DFT results

| Crystal | Symmetry | System | Theory | Result |
|---|---|---|---|---|
| Cl4 N1 V1 | P-1, triclinic | neutral N vacancy, 36-atom simulation cell | r2SCAN+D3(BJ) | cell spin magnetic moment 1 μB; maximum atom-resolved spin moment 0.969 μB |
| Fe1 Mn3 Si4 Y2 | P-4m2, tetragonal | Ni incorporated on the Fe sublattice, substitution level 1/4 | r²SCAN | a 3.881 Å; length of lattice vector c 10.39 Å; average distance from the dopant site to its 4 nearest neighbors 2.346 Å; relative variation of the volume per atom 0.110 % |
| TaMn4Al3 | P4/mmm | Zr substituting for Ta, 1 in 4 | SOGGA | near-Fermi-level density of states (DOS, window half-width ≈ 0.4 eV) 0.896 states/eV per atom; spin polarisation in the vicinity of the Fermi level -51.66 %; cell spin magnetic moment 26.25 μB; maximum atom-resolved spin moment 2.430 μB |
| Au2 Co1 Zn5 | I4/mmm, tetragonal | (100) slab, 9.8 Å thick film | HSE | near-Fermi-level density of states (DOS, window half-width ≈ 0.2 eV) 0.247 states/eV per atom |